an optimally tuned hybrid with spin-orbit coupling gives BeI2 (Ibam) a theoretical energy gap of 5.46 eV.
r2SCAN+rVV10 gives the (10-3) face of magnesium palladium oxide (MgPdO3) (No. 14) a surface energy per unit area of 2.05 J m⁻².
r2SCAN+rVV10 predicts that GeAs4 (No. 166) has a modulus of elasticity in shear of 48 GPa and an E-modulus of 122 GPa.
r²SCAN predicts that gallium rhodium oxide (GaRhO3) (No. 194) has a ρ of 7.05 g/cm^3, an E_compound − E_competing phases of -12 meV atom⁻¹ and a crystal binding energy relative to isolated atoms of 4.86 eV per atom.
r²SCAN gives HfVSi (P4/nmm) a ΔHf of -0.78 eV per atom.
r2SCAN+rVV10 predicts that the Li-Ta-Co-In compound LiTaCoIn (No. 216) has a modulus of elasticity in shear of 88 GPa and an E-modulus of 222 GPa.
r2SCAN+rVV10 predicts that SiTe (R3m) has a modulus of elasticity in shear of 39 GPa and an E-modulus of 91 GPa.
r2SCAN+rVV10 gives neodymium hafnium sulfide (NdHf3S6) (No. 141) a transparency bandwidth above the lowest plasmon energy of 0.00 eV, a width of the photon-energy range with indefinite permittivity of 0.00 eV, a CIE 1976 a,b chroma of 27, a CIE 1976 lightness (L*) of 41, an a* value of 4 and a b* of -27.
r²SCAN predicts that lanthanum bismuth sulfide (La3BiS6) (No. 31) has a modulus of elasticity in shear of 29 GPa and an E-modulus of 77 GPa.
r²SCAN predicts that the (111) face of Hf-Ta-Ni compound Hf3TaNi2 (No. 227) (treated as non-magnetic) has a surface energy per unit area of 2.25 J m⁻².
r²SCAN predicts that GdScS3 (Pnma) has a ρ of 4.60 g/cm^3, an E_compound − E_competing phases of -3 meV atom⁻¹ and a crystal binding energy relative to isolated atoms of 5.66 eV per atom.
HSE06 predicts that Ni2O3 (C2/m) (temperature: 300) has a proportion of heat-carrying phonon scattering due to 4-phonon interactions at 300 K (Peierls-Boltzmann equation, HSE06 hybrid functional) of 3.3 % and a HSE06 BTE mean free path Λ50 at 50% thermal conductivity accumulation at 300 K of 50.1 nm.
HSE06 predicts that HgAl2SiSb4 (No. 121) has a theoretical minimum vertical gap between the valence and conduction bands of 1.17 eV.
HSE06 predicts that barium palladium fluoride (BaPdF5) (No. 15) has a theoretical minimum vertical gap between the valence and conduction bands of 3.00 eV.
r²SCAN predicts that HfTiC2 (R-3m) has a transport spin polarisation Pt (negative for minority spin) of 0.00 %, a min. plasma freq. over all directions of 3.74 eV, a free-carrier plasma frequency along the direction where it is highest of 3.89 eV, a resistivity–MFP product of 25.1 10⁻¹⁶ Ω m², a resistivity–mean free path product along the most favorable axis of 23.4 10⁻¹⁶ Ω m² and a resistivity × electron MFP, worst axis of 26.0 10⁻¹⁶ Ω m².
HSE06 predicts that ordered LaIn0.25Al0.75N2 (No. 152) has an ε∞ of 6.00, a min ω_opt(Γ) of 65 1/cm and a frequency of the highest optical mode at the Γ point (LO–TO splitting included) of 816 1/cm.
r²SCAN gives the (110) face of iridium indium germanide (Ir3In3Ge4) (No. 229) a surface energy per unit area of 1.13 J m⁻².
Measurements on LaB6 (Pm-3m) find a density of 4.73 g/cm³ and a cohesive energy of 6.249 eV per atom (atomisation enthalpy at 298 K, laser-induced fluorescence). r²SCAN gives LaB6 (Pm-3m) a ρ of 4.72 g/cm^3, an E_compound − E_competing phases of -183 meV atom⁻¹, a crystal binding energy relative to isolated atoms of 6.50 eV per atom and a Fermi-level density of states of 0.11 per eV per atom.
PBEsol gives strontium copper aluminum silicide (SrCu2Al2Si) (No. 65) a magnetic moment per atom of 0.00 μ_B/atom.
r²SCAN gives TiTa7 (R-3m) a theoretical energy gap of 0.00 eV.
r2SCAN+rVV10 predicts that aluminum vanadium oxide (AlVO4) (No. 148) (temperature: 300) has a highest principal lattice thermal conductivity (LTC) at 300 K from an r2SCAN phonon BTE calculation of 14.22 W/m·K, a direction-averaged phonon thermal conductivity of the isotopically pure crystal at 300 K from the Boltzmann transport equation with r2SCAN of 10.66 W/m·K, a relative weight of four-phonon processes in the scattering of heat-conducting phonons at 300 K (r2SCAN Boltzmann transport) of 7.9 %, a phonon mean free path at 50% cumulative lattice thermal conductivity at 300 K (BTE, r2SCAN) of 34.2 nm, a phononic thermal conductivity κph parallel to the crystallographic a axis at 300 K from the BTE at the r2SCAN level of 14.22 W/m·K and a lattice contribution to the thermal conductivity along b at 300 K (Boltzmann transport, r2SCAN meta-GGA) of 14.22 W/m·K.
HSE06 gives La5NdAl6O18 (P321) (temperature: 300, grain: 20) a maximum directional lattice thermal conductivity κ_lat at T = 300 K (BTE with HSE06 force constants) of 8.96 W/m·K, a mean phonon thermal conductivity κph at 300 K for isotopically pure material (Boltzmann transport, HSE06) of 7.52 W/m·K, a proportion of heat-carrying phonon scattering due to 4-phonon interactions at 300 K (Peierls-Boltzmann equation, HSE06 hybrid functional) of 7.6 %, a HSE06 BTE mean free path Λ50 at 50% thermal conductivity accumulation at 300 K of 3.8 nm, a κ_lat (a axis, 300 K, HSE06 BTE) of 6.60 W/m·K and a BTE-calculated LTC along the b axis at 300 K using HSE06 of 6.60 W/m·K.
DD-RSH-CAM with spin-orbit coupling gives AlBr (Cmcm) a theoretical energy by which the lowest direct gap exceeds the band gap with the DD-RSH-CAM functional of 0.09 eV.
r²SCAN predicts that vanadium technetium silicide (VTc4Si3) (No. 140) (spin-orbit: if heavy) has an Allen-Dynes logarithmic average frequency ωln (r2SCAN, any SOC correction included) of 16.1 meV, an intrinsic London penetration depth from r²SCAN, with any correction for spin-orbit coupling of 103 nm, a coherence length ξ of the defect-free superconductor from r2SCAN, with any correction for spin-orbit interaction of 5 nm, a r2SCAN Fermi-surface spread of the superconducting gap Δk, including any spin-orbit correction of 39 % and an electron–phonon coupling constant times mean square phonon energy (r2SCAN, including any spin–orbit correction) of 569 meV².